Mg2CdZnO4 in Pm, +2% biaxial strain in the (001) plane by GW (G0W0 from PBE) → calculated band gap 2.40 eV
hexagonal Na3Sb in P63/mmc by PBEsol (remark: without LO-TO splitting) → highest Γ-point phonon frequency 204 cm^-1
ZnBi2TiO6 in P4mm by HSE06 → calculated E_g^dir 3.309 eV
GeZrO4 in R-3m by PBEsol → crystal density 6.284 g cm⁻³, average nearest-neighbor distance 2.114 Å, a 3.430 Å, cell parameter along the c axis 17.73 Å, Ge-site bond length averaged over the 8 nearest neighbours 2.102 Å
Hf3NbO8 in P2/m by PBE → Hf-site bond length averaged over the 6 nearest neighbours 2.100 Å
Pb2Hg3S4Se in Imm2 by LAK → cell volume per atom 31.9 Å3/atom
Mn2NCl in Pm by PBEsol → cell volume per atom 13.4 Å3/atom
Hf2Nb2TiC5 in I4mm, at 6 GPa by PBE → average DOS within approximately ±0.2 eV of the Fermi level 0.270 states/eV per atom
In2YAl3N6 in Cm, -0.5% biaxial strain in the (001) plane by PBEsol → cell volume per atom 13.0 Å3/atom
Ti4GeSi7 in C2, -3% uniaxial strain along [001] by PBEsol → average DOS within approximately ±0.4 eV of the Fermi level 0.326 states/eV per atom, E_strained − E_unstrained 16.89 meV per atom, applied uniaxial stress (σ > 0 for tension) -12.98 GPa
aluminum nitride, -2.4% uniaxial strain along [11-20], other dimensions held by r2SCAN+D3(BJ) → CBM effective mass 0.32 m0
KLaCrO4 in Cmcm, Amm2 order with 78% unlike pairs by PBEsol (remark: doubtful: it includes the strain energy of another functional's geometry) → configurational energy (I4mm ordering taken as zero) -2.835 meV per atom